the MoO$_{2}$(NH$_{3}$) adsorbate on the mixed molybdenum/nitrogen termination of beta-Mo$_{2}$N(001) was studied in r²SCAN+rVV10//rev-vdW-DF2 (remark: the same calculation in rev-vdW-DF2 missed its lab check), where its formation energy (against Mo(s), NH3(g), H2O(g) and H2(g)) equals -3.37 eV.
fluorine incorporated in place of oxygen in an amorphous oxide of In, Ga and Zn in the atomic ratio 4:1:1 (for E$_{F}$ at the conduction band minimum and ½F$_{2}$ and ½O$_{2}$ reservoirs, at the oxygen site formerly bound to indium at 2.11, 2.11 and 2.11 Å) was studied in HISS (remark: a learned potential made the glass; not checked against measurements; one site in one model; may include the glass's own relaxation), where its formation energy (charge +1) equals -0.80 eV.
Ti(N(CH3)2)2Cl adsorbed on N/Ti-terminated TiN(100) was studied in RPBE//rev-vdW-DF2 (remark: the same calculation in rev-vdW-DF2 missed its lab check), where its formation energy (against Ti(s), CH4(g), NH3(g), HCl(g) and H2(g)) equals 2.39 eV.
Within DFT-HSE06, a defect of charge +2 consisting of holes self-trapped as a peroxide in an amorphous oxide of indium, gallium and zinc in the atomic ratio 4:2:3 (localized within a few Å of an O site at the valence band maximum, originally coordinated by two Zn (1.93, 2.02 Å) and one In (2.06 Å), Fermi level at the CBM, referenced to the pristine film) (remark: a learned potential made the glass; not checked against measurements, and a related check on crystals missed; one site in one model) is found to have a formation energy (charge +2) of 2.86 eV.
Within optB88-vdW//rev-vdW-DF2, NCCN on the (211) surface of rhodium (remark: the same calculation in rev-vdW-DF2 missed its lab check) is found to have a formation energy (against NH3(g), CH4(g) and H2(g)) of 4.27 eV.
Within rev-vdW-DF2, CH$_{2}$CCHC on the (10$\bar{1}$1) surface of ruthenium (remark: this method missed its lab check) is found to have a formation energy (against CH4(g) and H2(g)) of 2.97 eV.
Within HISS, N on O's site in amorphous In-Zn oxide (In:Zn = 1:2) (at an O site originally bonded to Zn at 1.86 Å, Zn at 1.90 Å, Zn at 1.90 Å, Fermi level at the conduction band minimum, against ½N2 and ½O2) (remark: a learned potential made the glass; not checked against measurements, and a related check on crystals missed; one site in one model) is found to have a formation energy (charge +1) of 5.68 eV and a formation energy (charge -1) of 4.05 eV.
a Si monovacancy near the interface between SiO$_{2}$ and Si(111) (0.9 Å into the Si from interface 1, at a site bonded to 1 O + 3 Si, Fermi level at the VBM of Si, against Si) was studied in DFT-HSE06 (remark: one site in one model; not checked against measurements), where its formation energy (charge -1) equals 4.41 eV.
Within DFT-HSE06, an interstitial N2 molecule in amorphous In-Ga-Zn oxide (In:Ga:Zn = 2:1:2) (at a site beside a void where it rests at charge 0 as an N2 molecule, with N bonded to no metal, and N bonded to no metal, Fermi level at the conduction band minimum, against N2 gas) (remark: a learned potential made the glass; not checked against measurements; without dispersion; one site in one model) is found to have a formation energy (charge 0) of 0.45 eV.
SiCl2N(CH3)2 adsorbed on Co/Si-terminated CoSi2(110) was studied in rev-vdW-DF2 (remark: this method missed its lab check), where its formation energy (against CH4(g), NH3(g), SiH4(g), HCl(g) and H2(g)) equals -1.70 eV.
Within rev-vdW-DF2, the Ir(C$_{2}$H$_{4}$)(CO)$_{3}$ adsorbate on the Al/Ir-terminated IrAl(110) facet (remark: this method missed its lab check) is found to have a formation energy (against Ir(s), CH4(g), H2O(g) and H2(g)) of 5.16 eV.
Within rev-vdW-DF2, Al(CH$_{3}$)$_{2}$ClF adsorbed at the Al-terminated γ-TiAl(110) surface (remark: this method missed its lab check) is found to have a formation energy (against Al(s), CH4(g), HCl(g), HF(g) and H2(g)) of -3.01 eV.
NH2NH adsorbed on Mo(110) precovered with 2.9 (CH3)3CN per nm² (1.75 nm² cell) was studied in optB88-vdW//rev-vdW-DF2 (remark: the same calculation in rev-vdW-DF2 missed its lab check on clean surfaces), where its formation energy (against NH3(g) and H2(g)) equals -0.04 eV.
Within rev-vdW-DF2, AlH(N(CH$_{3}$)$_{2}$) on Al$_{3}$Ta(110) terminated by aluminum (remark: this method missed its lab check) is found to have a formation energy (against Al(s), CH4(g), NH3(g) and H2(g)) of 0.52 eV.
one N atom replacing one O atom in amorphous In-Ga oxide (In:Ga atomic ratio 2:1) (replacing O that was bonded to In at 2.14, 2.16, 2.20 and 2.38 Å, Fermi energy at the conduction band edge, with respect to ½N$_{2}$ and ½O$_{2}$) was studied in HISS (remark: a learned potential made the glass; not checked against measurements, and a related check on crystals missed; a single hole may be bound too weakly; one site in one model), where its formation energy (charge 0) equals 4.80 eV.
the CH$_{3}$CHCHC adsorbate on the Co/Si-terminated CoSi(100) facet was studied in rev-vdW-DF2 (remark: this method missed its lab check), where its formation energy (against CH4(g) and H2(g)) equals 3.69 eV.
the CH$_{3}$CHC adsorbate on the Al/Sc-terminated Al$_{3}$Sc(111) facet was studied in rev-vdW-DF2 (remark: this method missed its lab check), where its formation energy (against CH4(g) and H2(g)) equals 2.68 eV.
one F atom replacing one O atom in amorphous In-Ga oxide (In:Ga atomic ratio 1:1) (for E$_{F}$ at the conduction band minimum and ½F$_{2}$ and ½O$_{2}$ reservoirs, at the oxygen site formerly bound to gallium at 1.85, 1.88 and 2.04 Å) was studied in DD-PBE0 (remark: a learned potential made the glass; not checked against measurements; one site in one model; includes a lasting rearrangement of the glass), where its formation energy (charge +1) equals -0.31 eV.
Within r²SCAN+rVV10//rev-vdW-DF2, H adsorbed on the Ni/Si-terminated (111) surface of NiSi with 10.4 preadsorbed O atoms per nm² (supercell area of 1.16 nm²) (remark: the same calculation in rev-vdW-DF2 missed its lab check on clean surfaces; the surface itself rearranges; the layer rearranges into a lower form than its reference; the layer has a lower arrangement that the search missed; the search may have missed a lower arrangement of the layer; may include a further rebuilding of the surface) is found to have a formation energy (against H2(g)) of -0.45 eV and a change in adsorption energy from the clean surface (positive if weaker) of 0.30 eV.
Within RPBE//rev-vdW-DF2, CH2NCH adsorbed on Si-terminated TaSi2(10-12) (remark: the same calculation in rev-vdW-DF2 missed its lab check; the surface itself rearranges) is found to have a formation energy (against CH4(g), NH3(g) and H2(g)) of 3.14 eV.
Within optB88-vdW//rev-vdW-DF2, Ir(CO)$_{4}$ on the (111) surface of iridium (remark: the same calculation in rev-vdW-DF2 missed its lab check; a ligand is bound by another atom than usual; some starts fell apart, so it may be short-lived) is found to have a formation energy (against Ir(s), CH4(g), H2O(g) and H2(g)) of 4.72 eV.
Within optB88-vdW//rev-vdW-DF2, Al(CH3CH(CH2)CH3)(dmap) adsorbed on Al/Ni-terminated NiAl(110) (dmap: 1-dimethylamino-2-propoxide) (remark: the same calculation in rev-vdW-DF2 missed its lab check) is found to have a formation energy (against Al(s), CH4(g), H2O(g), NH3(g) and H2(g)) of 3.22 eV.
CH$_{3}$CH$_{2}$CHC on Al-terminated Al$_{3}$Ti(110) was studied in optB88-vdW//rev-vdW-DF2 (remark: the same calculation in rev-vdW-DF2 missed its lab check), where its formation energy (against CH4(g) and H2(g)) equals 3.32 eV.
Within RPBE//rev-vdW-DF2, the HfNI adsorbate on the Hf/N-terminated HfN(100) facet (remark: the same calculation in rev-vdW-DF2 missed its lab check; the program warned about an electronic state) is found to have a formation energy (against Hf(s), HI(g), NH3(g) and H2(g)) of -1.76 eV.
one Cl atom replacing one O atom in amorphous Ga-Zn oxide (Ga:Zn atomic ratio 1:2) (O site with Ga–O = 1.89 Å and Zn–O = 1.96, 2.01, 2.02 Å before defect formation, E$_{F}$ = E$_{CBM}$, chemical potentials from ½Cl$_{2}$ and ½O$_{2}$) was studied in DFT-HSE06 (remark: a learned potential made the glass; not checked against measurements; one site in one model; the ion has left its site, so it's more like an interstitial near a neutral vacancy; includes a lasting rearrangement of the glass), where its formation energy (charge -1) equals 2.59 eV.
Within RPBE//rev-vdW-DF2, c-CCHCHCHCH/Cu(111) (remark: the same calculation in rev-vdW-DF2 missed its lab check) is found to have a formation energy (against CH4(g) and H2(g)) of 8.24 eV.
one N atom replacing one O atom in amorphous Ga-Zn oxide (Ga:Zn atomic ratio 5:1) (relative to half a molecule each of N$_{2}$ and O$_{2}$, electron chemical potential at the CBM, O site with original nearest neighbours Ga at 1.90, 1.92 Å and Zn at 2.01, 2.12 Å) was studied in DFT-r2SCAN (remark: a learned potential made the glass; not checked against measurements, and a related check on crystals missed; one site in one model), where its formation energy (charge +1) equals 6.12 eV and its formation energy (charge -1) equals 3.46 eV.
H_i near the HfO$_{2}$/SiO$_{2}$/Si$_{0.75}$Ge$_{0.25}$(001) interface (Si$_{0.75}$Ge$_{0.25}$ strained to Si) (1.6 Å into the amorphous SiO2 from interface 4, the lower (001) face of Si0.75Ge0.25 against SiO2, bonded to 1 O at charge +1, bonded to 1 Si at charge -1, Fermi level at the VBM of Si0.75Ge0.25, against H2 molecules) was studied in DFT-r2SCAN (remark: one site in one model; probably a metastable form; the H stays a proton, with its electrons on the stack's own atoms; not checked against measurements), where its formation energy (charge 0) equals 1.73 eV.
near-interfacial O_i defect in an a-HfO$_{2}$/a-In$_{3}$GaZn$_{2}$O$_{8}$ stack (5.9 Å into the amorphous HfO2 from interface 1, bonded to 2 Hf + 1 O at charge +2, bonded to 3 Hf at charge -2, Fermi level at the VBM of amorphous In3GaZn2O8, against O2 molecules) was studied in DFT-r2SCAN (remark: one site in one model; includes a wider rearrangement of the stack; the defect moves or rebonds away from this site; not converged with the cell's size; not checked against measurements), where its formation energy (charge +2) equals 1.70 eV and its formation energy (charge -2) equals 1.46 eV.
adsorbed CH$_{3}$CNCH$_{3}$ on Sc–Si-terminated ScSi(010) (lattice constants ordered c < a < b) was studied in optB88-vdW//rev-vdW-DF2 (remark: the same calculation in rev-vdW-DF2 missed its lab check; the program warned about an electronic state), where its formation energy (against CH4(g), NH3(g) and H2(g)) equals 2.13 eV.
MoBr$_{2}$ adsorbed on the Si-terminated (112) surface of tetragonal MoSi$_{2}$ was studied in optB88-vdW//rev-vdW-DF2 (remark: the same calculation in rev-vdW-DF2 missed its lab check), where its formation energy (against Mo(s), HBr(g) and H2(g)) equals -3.15 eV.
Within DFT-HSE06, interstitial F in amorphous In-Ga-O with an In/Ga atomic ratio of 1/5 (site occupied as fluoride at defect charge -1, F shared by two Ga cations 1.98 and 2.04 Å away, electron chemical potential at the CBM, ½F$_{2}$ reference state) (remark: a learned potential made the glass; not checked against measurements; one site in one model) is found to have a formation energy (charge -1) of -3.17 eV.